DFT results

| Compound | System | Functional | Remark | ¹⁷O quadrupole coupling constant (C_Q) [MHz] |
|---|---|---|---|---|
| amorphous InGaZnO4 (cooled at 3 K/ps) | O atom (bonded to 1 In, 1 Ga and 1 Zn; to 1 In, 1 Ga and 2 Zn without the defect; 2.62 Å from the defect) at interstitial H (charge -1; as H on metal; nearest metals Zn at 1.6 Å, Zn at 1.7 Å, Ga at 2.7 Å, In at 2.9 Å and In at 3.3 Å) | LAK on r2SCAN geometries | such values missed their lab check; a learned potential made the glass; usually not the lowest form at this charge | 5.03 |